Relaxed structures from a DFT study of Ni on In's site at the P core of the perfect 60° dislocation in InP (F-43m)

They can include metastable forms and reference structures, such as a clean host or a free molecule. Learned potentials proposed many of the starting structures, and made any amorphous part.

The defect in the dipole's cell (In287NiP288, net moment 1 μB), relaxed in r2SCAN:
576
Lattice="19.6787 -20.5315 -0.9592 23.5939 20.5315 0.4259 0 0 16.707" pbc="T T T"
P 25.755 -0.475 -0.334
P 23.926 -3.854 -0.052
In 19.033 -2.974 -0.058
P 16.687 -3.874 0.044
In 26.338 -2.994 -0.048
P 21.707 -7.259 0.131
P 29.087 -7.193 0.144
In 24.115 -6.417 0.097
P 31.574 -3.567 0.097
P 21.542 -17.539 0.191
In 24.008 -16.685 0.17
P 24.149 -14.112 0.213
In 26.603 -13.302 0.203
P 26.649 -10.702 0.188
In 21.779 -9.822 0.201
In 29.075 -9.809 0.221
In 16.897 -6.415 0.213
In 31.515 -6.225 0.196
P 11.407 -0.616 0.198
In 16.816 -16.675 0.261
P 16.951 -14.12 0.332
In 19.349 -13.241 0.259
P 19.377 -10.683 0.263
In 14.618 -9.841 0.396
P 14.538 -7.309 0.407
In 34.207 -2.889 0.405
P 12.239 -10.705 0.529
In 12.042 -3.06 0.467
In 9.801 -6.566 0.623
P 42.204 -0.464 0.555
In 37.489 0.44 0.606
P 35.012 -0.412 0.685
P 7.401 -7.321 0.753
P 9.766 -4.07 0.763
P 38.008 2.963 0.762
In 5.356 -2.925 0.92
In 33.452 4.066 0.936
In 35.858 7.309 0.885
In 1.415 0.45 1.041
P 33.442 6.572 0.996
P 6.112 -0.462 1.116
In 8.647 0.417 1.112
P 31.095 3.177 1.066
In 31.013 10.694 1.097
P 9.241 2.928 1.197
In 28.66 7.352 1.171
P 28.618 9.877 1.2
In 11.805 3.623 1.301
P 11.78 6.267 1.267
P 26.311 6.421 1.302
In 14.189 7.221 1.33
P 14.211 9.835 1.263
P 21.486 9.816 1.341
In 16.647 10.68 1.327
In 23.883 10.695 1.303
P 16.73 13.264 1.326
P 23.95 13.251 1.339
In 26.343 14.156 1.289
In 26.445 3.876 1.359
P 19.117 6.395 1.387
In 21.52 7.255 1.371
In 19.178 14.101 1.361
P 19.419 16.663 1.424
P 26.544 16.703 1.38
In 21.885 17.555 1.416
P 14.939 -0.539 1.534
P 16.86 2.965 1.458
P 24.105 2.957 1.473
In 19.266 3.831 1.482
P 22.151 -0.466 1.732
P 29.319 -0.419 1.726
In 17.279 0.419 1.659
In 24.517 0.423 1.718
In 22.653 -2.995 2.011
In 31.428 0.853 2.028
P 20.267 -3.85 2.051
P 27.674 -3.806 2.078
In 15.493 -3.006 2.126
In 30.117 -2.896 2.125
P 25.372 -7.256 2.197
In 20.482 -6.403 2.214
In 27.793 -6.385 2.216
P 17.949 -17.565 2.338
In 20.373 -16.666 2.284
P 20.53 -14.104 2.339
In 22.951 -13.244 2.301
P 22.992 -10.675 2.291
P 30.278 -10.719 2.325
In 25.418 -9.836 2.269
P 18.1 -7.271 2.303
P 32.731 -7.156 2.309
In 15.809 -13.23 2.434
In 18.188 -9.821 2.357
P 15.804 -10.69 2.473
In 13.35 -6.473 2.51
In 35.204 -6.384 2.451
P 13.209 -3.951 2.521
P 35.399 -3.804 2.5
In 11.039 -9.89 2.626
In 37.922 -2.986 2.555
In 41.057 0.432 2.646
P 10.996 -7.378 2.687
P 38.595 -0.482 2.681
In 34.063 0.682 2.816
In 6.276 -6.439 2.864
In 8.758 -3.152 2.905
In 36.957 3.925 2.865
P 6.365 -3.908 2.99
P 34.563 3.165 3.001
P 37.015 6.452 2.957
In 32.258 7.377 3.099
P 2.477 -0.431 3.167
In 4.952 0.455 3.178
P 5.495 2.99 3.237
In 29.917 4.043 3.166
P 29.868 6.552 3.245
P 32.214 9.889 3.168
P 9.531 -0.718 3.257
In 7.999 3.803 3.272
P 8.11 6.385 3.284
In 10.571 7.192 3.339
In 27.442 10.725 3.302
In 13.004 10.75 3.336
P 13.144 2.853 3.413
P 15.454 6.378 3.433
In 25.113 7.28 3.395
P 17.862 9.816 3.421
P 25.065 9.829 3.385
In 20.282 10.67 3.43
P 20.362 13.236 3.449
P 27.475 13.261 3.364
In 22.779 14.117 3.434
In 13.56 0.278 3.488
P 27.644 3.007 3.453
In 15.558 3.792 3.515
In 22.894 3.841 3.55
P 22.734 6.395 3.462
In 17.875 7.24 3.466
P 23.011 16.673 3.508
In 25.433 17.593 3.477
P 20.515 2.967 3.589
P 18.542 -0.454 3.79
P 25.749 -0.474 3.846
In 20.915 0.424 3.793
In 28.069 0.495 3.775
P 23.922 -3.856 4.128
In 19.045 -2.974 4.125
In 26.334 -2.994 4.13
P 16.702 -3.875 4.234
P 21.704 -7.26 4.312
P 29.09 -7.189 4.322
In 24.114 -6.421 4.278
P 31.578 -3.564 4.274
P 21.525 -17.532 4.375
In 16.822 -16.678 4.44
In 23.984 -16.66 4.364
P 24.142 -14.092 4.397
In 26.586 -13.256 4.407
In 19.354 -13.243 4.438
P 19.376 -10.683 4.444
P 26.644 -10.671 4.374
In 21.78 -9.824 4.382
In 29.079 -9.804 4.401
In 16.899 -6.415 4.393
In 31.517 -6.222 4.374
P 11.409 -0.637 4.413
P 16.954 -14.12 4.513
In 14.618 -9.841 4.573
P 14.54 -7.311 4.587
In 12.053 -3.085 4.636
In 34.214 -2.888 4.583
P 12.237 -10.702 4.696
P 42.151 -0.464 4.744
In 9.814 -6.612 4.804
In 37.505 0.438 4.783
P 7.404 -7.337 4.93
P 35.026 -0.412 4.861
P 38.013 2.963 4.939
P 9.792 -4.125 4.956
In 5.344 -2.932 5.09
In 33.452 4.066 5.111
In 35.857 7.312 5.056
P 31.095 3.177 5.241
P 33.442 6.572 5.17
P 6.039 -0.45 5.295
In 8.562 0.395 5.31
In 1.329 0.468 5.251
In 28.658 7.346 5.348
In 31.011 10.68 5.274
P 9.214 2.904 5.371
P 11.774 6.26 5.443
P 14.207 9.831 5.439
P 28.615 9.87 5.378
In 11.789 3.616 5.469
In 26.444 3.873 5.536
P 26.309 6.418 5.48
In 14.187 7.215 5.504
In 21.518 7.252 5.548
P 21.483 9.813 5.518
In 16.643 10.676 5.503
In 23.88 10.692 5.48
P 23.944 13.248 5.516
P 16.723 13.26 5.504
In 19.17 14.097 5.539
In 26.338 14.15 5.464
P 16.855 2.962 5.636
P 19.114 6.392 5.564
P 19.401 16.66 5.604
P 26.535 16.698 5.558
In 21.859 17.55 5.601
P 14.916 -0.544 5.695
P 24.102 2.955 5.651
In 19.262 3.827 5.657
In 17.258 0.412 5.832
P 22.145 -0.466 5.924
P 29.32 -0.42 5.9
In 24.513 0.421 5.902
P 20.263 -3.847 6.241
In 22.651 -2.995 6.193
In 31.432 0.85 6.193
P 27.674 -3.807 6.254
In 15.49 -2.998 6.304
In 30.118 -2.897 6.301
P 25.373 -7.259 6.38
In 20.478 -6.401 6.395
In 27.793 -6.387 6.394
P 17.948 -17.566 6.522
In 20.372 -16.667 6.479
P 20.531 -14.105 6.523
In 22.952 -13.245 6.496
P 22.993 -10.676 6.474
P 30.277 -10.724 6.503
In 18.183 -9.815 6.536
In 25.419 -9.839 6.467
P 18.093 -7.264 6.49
P 32.73 -7.16 6.486
In 15.807 -13.224 6.612
In 35.203 -6.386 6.631
P 15.798 -10.681 6.657
In 13.351 -6.476 6.691
P 13.211 -3.956 6.705
P 35.398 -3.806 6.681
In 37.92 -2.987 6.743
In 11.044 -9.912 6.805
P 11.007 -7.405 6.871
P 38.591 -0.482 6.871
In 41.052 0.432 6.855
In 6.274 -6.451 7.034
In 34.066 0.682 6.987
In 36.956 3.928 7.04
In 8.757 -3.176 7.068
P 37.013 6.457 7.131
P 6.362 -3.918 7.152
P 34.563 3.166 7.177
P 2.432 -0.43 7.345
In 29.917 4.039 7.342
In 32.258 7.369 7.276
P 32.215 9.88 7.345
P 9.511 -0.736 7.428
In 4.886 0.469 7.358
P 5.479 2.991 7.416
In 7.984 3.806 7.45
P 29.868 6.547 7.422
P 8.105 6.385 7.463
In 10.569 7.186 7.52
In 13.002 10.746 7.514
In 27.439 10.719 7.478
P 27.471 13.256 7.539
P 13.134 2.848 7.581
P 27.644 3.005 7.63
P 15.448 6.375 7.61
P 22.73 6.39 7.64
In 17.871 7.236 7.643
In 25.109 7.275 7.572
P 17.858 9.812 7.598
P 25.061 9.825 7.561
In 20.278 10.667 7.607
P 20.357 13.232 7.625
In 22.772 14.113 7.611
In 13.539 0.271 7.652
In 15.546 3.791 7.688
In 22.889 3.835 7.727
P 22.998 16.67 7.685
In 25.417 17.588 7.653
P 20.507 2.963 7.766
P 18.499 -0.452 7.983
P 25.755 -0.476 8.022
In 20.885 0.419 7.978
In 28.074 0.494 7.951
P 23.926 -3.854 8.304
In 19.027 -2.97 8.31
In 26.338 -2.995 8.307
P 16.674 -3.855 8.433
P 21.706 -7.26 8.487
P 29.088 -7.198 8.499
In 24.114 -6.417 8.455
P 31.575 -3.57 8.451
P 21.533 -17.537 8.565
In 16.816 -16.676 8.618
In 23.998 -16.682 8.57
P 24.147 -14.111 8.585
In 26.603 -13.309 8.62
In 19.349 -13.241 8.615
P 19.375 -10.683 8.618
P 26.649 -10.707 8.563
In 21.778 -9.823 8.559
In 29.075 -9.816 8.583
In 16.886 -6.399 8.579
In 31.515 -6.228 8.552
P 11.386 -0.623 8.583
P 16.951 -14.12 8.687
In 14.612 -9.825 8.76
P 14.525 -7.289 8.786
In 12.043 -3.067 8.804
In 34.208 -2.889 8.761
P 12.238 -10.704 8.883
P 42.181 -0.465 8.94
In 9.814 -6.631 8.975
P 35.014 -0.412 9.039
In 37.491 0.441 8.964
P 7.4 -7.343 9.103
P 9.796 -4.143 9.117
P 38.008 2.965 9.116
In 5.333 -2.945 9.248
In 35.859 7.31 9.237
In 33.453 4.066 9.288
P 33.443 6.572 9.349
P 5.986 -0.454 9.447
In 8.458 0.425 9.406
P 31.096 3.177 9.418
In 31.01 10.674 9.449
In 1.378 0.457 9.479
P 9.198 2.894 9.542
In 28.657 7.343 9.523
In 11.771 3.599 9.633
P 11.768 6.248 9.622
P 14.205 9.825 9.617
P 28.613 9.866 9.553
In 26.333 14.148 9.637
In 26.443 3.872 9.712
P 19.108 6.384 9.741
P 26.307 6.416 9.656
In 14.179 7.208 9.681
In 21.512 7.246 9.725
P 21.479 9.808 9.694
In 16.642 10.673 9.682
In 23.876 10.689 9.656
P 23.94 13.245 9.691
P 16.726 13.258 9.682
In 19.174 14.096 9.72
P 26.523 16.696 9.729
P 16.838 2.958 9.813
P 24.102 2.954 9.827
In 19.251 3.818 9.835
P 19.412 16.659 9.787
In 21.875 17.552 9.793
P 14.801 -0.519 9.945
In 17.19 0.404 10.026
P 22.149 -0.469 10.091
P 29.321 -0.421 10.077
In 24.515 0.421 10.074
P 20.268 -3.851 10.41
P 27.676 -3.809 10.431
In 22.653 -2.996 10.367
In 31.428 0.852 10.376
In 15.455 -2.972 10.505
In 30.118 -2.898 10.478
P 22.992 -10.676 10.648
In 25.417 -9.837 10.635
P 25.373 -7.258 10.553
In 20.481 -6.403 10.569
In 27.794 -6.388 10.57
P 17.944 -17.565 10.698
In 20.368 -16.664 10.657
P 20.527 -14.103 10.698
In 22.949 -13.245 10.671
P 30.275 -10.74 10.681
In 18.185 -9.818 10.71
P 18.098 -7.269 10.658
P 32.728 -7.166 10.663
In 15.806 -13.228 10.786
P 15.801 -10.687 10.828
In 35.201 -6.388 10.808
In 13.324 -6.435 10.887
P 13.158 -3.897 10.921
P 35.396 -3.808 10.857
In 37.918 -2.987 10.918
In 11.043 -9.904 10.988
P 38.586 -0.481 11.046
In 41.046 0.433 11.029
P 10.993 -7.394 11.061
In 6.257 -6.473 11.207
In 8.709 -3.255 11.217
In 34.061 0.683 11.168
In 36.954 3.927 11.219
P 6.316 -3.946 11.318
P 37.013 6.454 11.311
P 34.562 3.166 11.355
P 9.306 -0.768 11.523
In 29.917 4.041 11.519
In 32.258 7.374 11.454
P 32.213 9.886 11.525
P 2.542 -0.437 11.555
In 5.066 0.422 11.646
P 5.512 2.967 11.611
P 29.868 6.55 11.599
In 8.055 3.656 11.734
P 8.125 6.285 11.666
In 10.56 7.164 11.707
In 25.107 7.272 11.748
P 25.056 9.821 11.737
In 12.999 10.738 11.692
In 27.433 10.71 11.654
P 27.458 13.244 11.712
P 13.102 2.906 11.792
P 27.645 3.006 11.806
P 15.445 6.376 11.788
P 22.728 6.389 11.816
In 17.871 7.235 11.821
P 17.86 9.811 11.775
In 20.281 10.668 11.785
P 20.366 13.234 11.804
In 22.785 14.117 11.793
P 20.508 2.963 11.941
In 15.549 3.795 11.873
In 22.889 3.835 11.903
P 23.03 16.673 11.869
In 25.459 17.595 11.853
In 13.483 0.377 11.956
P 18.517 -0.46 12.131
In 20.897 0.42 12.141
In 28.073 0.495 12.126
P 25.754 -0.476 12.196
P 23.927 -3.855 12.479
In 19.036 -2.976 12.478
In 26.338 -2.995 12.482
In 24.116 -6.418 12.629
P 16.688 -3.872 12.585
P 31.575 -3.569 12.627
P 21.533 -17.538 12.735
In 23.998 -16.679 12.731
P 26.648 -10.698 12.727
In 21.779 -9.823 12.734
P 21.707 -7.26 12.662
P 29.089 -7.197 12.674
In 16.894 -6.414 12.747
In 31.515 -6.227 12.727
P 11.088 -0.633 12.67
In 16.815 -16.676 12.795
P 24.149 -14.107 12.754
In 26.605 -13.294 12.764
In 19.348 -13.241 12.791
P 19.376 -10.683 12.793
In 29.076 -9.814 12.754
P 16.95 -14.12 12.864
In 14.614 -9.836 12.926
P 14.533 -7.303 12.94
In 34.208 -2.89 12.937
In 11.933 -3.092 13.037
P 12.237 -10.704 13.062
P 42.181 -0.464 13.106
In 37.49 0.441 13.14
In 9.794 -6.63 13.168
P 35.014 -0.413 13.216
P 7.383 -7.342 13.286
P 9.696 -4.14 13.327
P 38.007 2.964 13.294
In 5.449 -2.847 13.436
In 35.857 7.31 13.415
In 33.451 4.067 13.466
P 33.441 6.573 13.527
P 6.494 -0.449 13.598
Ni 9.067 0.073 13.593
In 1.379 0.451 13.63
P 31.094 3.178 13.596
In 31.005 10.675 13.63
P 9.268 2.514 13.735
In 28.657 7.344 13.702
P 28.609 9.867 13.731
P 11.765 6.233 13.806
P 26.307 6.416 13.833
P 14.204 9.819 13.794
In 23.887 10.7 13.834
In 26.363 14.175 13.818
In 11.691 3.577 13.857
In 26.444 3.872 13.889
P 19.114 6.39 13.917
In 14.175 7.198 13.864
In 21.518 7.253 13.902
P 21.489 9.816 13.871
In 16.64 10.672 13.858
P 16.726 13.258 13.857
P 23.966 13.259 13.869
In 19.174 14.097 13.894
P 26.619 16.722 13.907
P 16.849 2.96 13.989
P 24.103 2.954 14.003
In 19.26 3.824 14.012
P 19.413 16.66 13.96
In 21.878 17.551 13.962
P 14.863 -0.537 14.061
In 17.234 0.408 14.167
In 24.517 0.421 14.249
P 22.151 -0.468 14.262
P 29.319 -0.421 14.254
In 22.655 -2.995 14.541
P 20.269 -3.851 14.584
P 27.675 -3.808 14.607
In 15.462 -3.009 14.645
In 31.427 0.853 14.551
P 25.373 -7.257 14.728
In 20.482 -6.404 14.744
In 27.794 -6.387 14.745
In 30.118 -2.897 14.654
In 20.369 -16.662 14.824
In 22.949 -13.244 14.838
P 22.992 -10.675 14.822
In 25.418 -9.836 14.805
P 18.1 -7.272 14.832
P 32.729 -7.161 14.839
P 17.946 -17.565 14.872
P 20.527 -14.102 14.872
P 30.276 -10.728 14.856
In 18.186 -9.82 14.886
In 15.806 -13.228 14.962
P 15.801 -10.687 15.001
In 13.34 -6.473 15.042
In 35.203 -6.386 14.983
P 35.398 -3.806 15.032
P 13.179 -3.947 15.057
In 37.92 -2.987 15.091
In 11.04 -9.902 15.167
P 10.995 -7.391 15.238
P 38.588 -0.481 15.22
In 41.049 0.433 15.197
In 34.059 0.683 15.344
In 6.279 -6.418 15.392
In 8.749 -3.043 15.422
In 36.954 3.927 15.395
P 6.377 -3.884 15.521
P 34.561 3.166 15.532
P 37.013 6.454 15.488
In 5.157 0.411 15.625
In 32.257 7.374 15.632
P 9.564 -0.581 15.674
P 2.598 -0.44 15.668
In 8.069 3.679 15.714
In 29.917 4.041 15.698
P 32.212 9.886 15.702
P 5.531 2.967 15.755
P 8.129 6.302 15.793
P 29.868 6.55 15.777
In 27.444 10.731 15.832
P 13.143 2.862 15.943
In 10.563 7.18 15.869
In 25.113 7.281 15.925
P 25.067 9.831 15.916
In 13.001 10.744 15.866
P 27.481 13.269 15.896
P 27.645 3.007 15.984
In 15.552 3.797 16.048
P 15.455 6.38 15.966
P 22.734 6.395 15.992
In 17.877 7.242 15.997
P 17.864 9.817 15.951
In 20.285 10.673 15.959
P 20.37 13.239 15.978
In 22.789 14.122 15.962
P 23.041 16.676 16.033
In 25.474 17.602 15.99
In 13.593 0.301 16.085
P 20.513 2.966 16.118
In 22.893 3.839 16.079
P 18.521 -0.455 16.301
In 20.902 0.421 16.313
In 28.074 0.496 16.304
